Calculated properties

Crystal & Space group & Method & Bulk modulus [GPa] \\
\hline
Ti2TaMo3 & Cmm2, no. 35 & PET-OMAD-S (machine-learned potential) & 179 \\
WMo5N3 & P3m1, no. 156 & DFT (PBEsol) & 338 \\
LaAlSi & I41md, no. 109 & DFT (PBEsol) & 85 \\
Sc2Zr2Si3GeAs4 & Fmm2 & DFT (PBEsol) & 109 \\
MgGeS2 & P63mc, no. 186 & rVV10 & 42 \\
BaSrCoNiO6 & F-43m, no. 216 & DFT (PBEsol) & 162 \\
PdRhIn2 & Fm-3m, no. 225 & DFT (PBEsol) & 155 \\
AuCuInGaTeSe3 & P1, no. 1 & DFT (PBEsol) & 61 \\